Calculated properties

DFT (PBEsol) run on GeSi₁₀Sn [Pm, #6] finished: energy of mixing from GeSi5 and SnSi5 in the Pm structure = 4.474 meV/atom
RPBE run on TaSTe [I-4m2], neutral S vacancy, 24-atom cell (remark: doubtful) finished: density of states within about 0.4 eV of the Fermi level = 0.645 states/eV per atom
r2SCAN meta-GGA run on zincblende aluminum nitride, substitutional Si on the N site, 1/27 substitution finished: net spin moment of the cell = 1 μB, largest spin moment on one atom = 0.191 μB
PBE0 run on AsIn₄Sb₃ [P4̄3m, #215] finished: calculated band gap = 0.00 eV
DFT (PBE) run on AsHg₃ISSe₃ [P6₃mc, #186], neutral I monovacancy, 36-atom simulation cell (remark: doubtful) finished: net spin moment of the cell = 0.321 μB, largest spin moment on one atom = 0.036 μB
r2SCAN meta-GGA run on lutetium tantalate [Pc, #7] finished: calculated band gap = 4.18 eV
PW91 run on Li₂N₄Na₂NbSc [Pm, #6] (remark: doubtful: it includes the strain energy of another functional's geometry) finished: formation energy = -0.78 eV/atom
HSE03 run on InO₈V₂Y [I4̄, #82] finished: calculated widest gap near the Fermi level = 3.228 eV, calculated gap between filled and empty levels = 3.228 eV
PBE+D3(BJ) run on As₃BIn₂ [P3m1, #156], (112̄0) facet, 8.1 Å thick film finished: electron affinity = 4.11 eV
r2SCAN meta-GGA run on Au₄Ti [I4/m, #87], (110) facet, 13.7 Å thick film finished: work function = 4.98 eV
DFT (PBE) run on BrCs₄P [R3̄m, #166] (remark: without LO-TO splitting) finished: highest zone-center phonon = 169 cm-1
r2SCAN meta-GGA run on SrCaTi2O6 [I-42m], (100) surface, 5.4 Å film finished: electron affinity = 2.16 eV